With TM, we obtain for CCr2Mo (space group Cmcm) (under uniaxial strain of +1.5% in the [100] direction, other dimensions fixed) a calculated bandgap energy of 0.00 eV.

Calculations on MoS2Se2Te2W2 (space group P3m1) with r²SCAN+D3(BJ) (remark: doubtful: the gap is so narrow that the bands may be crossed or inverted) yield a calculated bandgap energy of 0.02 eV.

Calculations on S6Se2VW3 (space group P3m1) (P = 2 GPa) with HSE03 yield a calculated bandgap energy of 0.00 eV.

With PBEsol, we obtain for O12TaTi5 (space group C2/m) a calculated bandgap energy of 0.00 eV.

With PBE0, we obtain for ruthenium disulfide (RuS2) (space group Pnnm) a calculated bandgap energy of 2.35 eV. When RuS2 (Pa-3) is measured, the band gap is 1.4 eV.

With r²SCAN+SOC, we obtain for AlGa3Ta4 (space group Pmm2) (+0.5% [001] uniaxial strain) a calculated bandgap energy of 0.00 eV.

With r²SCANh, we obtain for F5GaNi (space group Immm) a calculated bandgap energy of 4.46 eV.

With HSE06, we obtain for Cu2GaMnSe4 (space group Fmm2) a calculated bandgap energy of 0.00 eV.

With PBEsol+DMFT, we obtain for Fe4NiPd3 (space group I4/mmm) ((001)-plane biaxial strain: +0.8%) a calculated bandgap energy of 0.00 eV.

Calculations on C34H44 (space group P-1) (P = 3 GPa) with HISS yield a calculated bandgap energy of 2.07 eV.

Calculations on Bi2NPZn6 (space group Fm-3m) with LDA yield a calculated bandgap energy of 0.00 eV.

Calculations on h-boron nitride with GW (G0W0@PBE) yield a calculated bandgap energy of 5.09 eV. In experiments on it, the band gap is 6.4 eV (hexagonal, approximate).

With HSE06, we obtain for CsK2O2Rh (space group I4/mmm) a calculated bandgap energy of 2.68 eV.

With HSE06, we obtain for HfPtS3Te (space group P3m1) a calculated bandgap energy of 0.86 eV.

With PBEsol, we obtain for Sc3ZnC (space group Cmcm) a calculated bandgap energy of 0.00 eV.

Calculations on AgAuBa4N2Rh2 (space group I4/mmm) with HSE06 yield a calculated bandgap energy of 0.00 eV.

With PBEsol, we obtain for CsO4Rb2Tc (space group I-42m) (remark: doubtful: the cells may be in different spin or electronic states, so their differences needn't come from the stated change) a calculated bandgap energy of 0.63 eV.

With HSE06, we obtain for CaZn3O4 (space group P1) a calculated bandgap energy of 3.02 eV.

Calculations on AuSb2Si4 (space group C2/m) ((001)-plane biaxial strain: +2%) with PBEsol yield a calculated bandgap energy of 0.00 eV.

With HSE06+D3(BJ), we obtain for octafluoronaphthalene (C10F8) (+2.4% [010] uniaxial strain) a calculated bandgap energy of 4.10 eV.

With HSE06+D3, we obtain for hafnium dichloride (HfCl2) (space group Fmm2) (using the TiCl2 cell parameters) a calculated bandgap energy of 1.21 eV.

With HSE06, we obtain for V2CrS4Se2 (space group P3m1) (+2.25% biaxial strain in the (0001) plane, other dimensions held) a calculated bandgap energy of 0.00 eV.

Calculations on N8Sc7Y (space group R-3m) with HSE06 yield a calculated bandgap energy of 0.89 eV.

With r2SCAN, we obtain for PtTl2F6 (space group P-3m1) (+3% uniaxial strain along [1-100]) a calculated bandgap energy of 2.62 eV.

With HSE06, we obtain for AgAlCd2Se4 (space group Cm) (+1.5% [100] uniaxial strain) a calculated bandgap energy of 1.18 eV.

With PBEsol, we obtain for rock-salt indium antimonide (space group Fm-3m) a calculated bandgap energy of 0.00 eV. As measured, InSb (sphalerite, F-43m) has a band gap of 0.18 eV (at Γ).

Calculations on Lu2OS2 (space group P2_1/c) (P = 7.5 GPa) with PBEsol yield a calculated bandgap energy of 2.39 eV.

With BEEF-vdW, we obtain for Ag10Au2BiIn3 (space group Pmmm) a calculated bandgap energy of 0.00 eV.

Calculations on ScAl3N4 (space group P-43m) with WC yield a calculated bandgap energy of 3.16 eV.

With HSE06, we obtain for TiFe3Tl2 (space group P4/mmm) (remark: doubtful) a calculated bandgap energy of 0.00 eV.

Calculations on Br6PdSr (space group R-3) (+1% [1-100] uniaxial strain) with DD-r²SCANH yield a calculated bandgap energy of 2.07 eV.

With PBEsol, we obtain for OSnTi2 (space group P6_3/mmc) a calculated bandgap energy of 0.00 eV.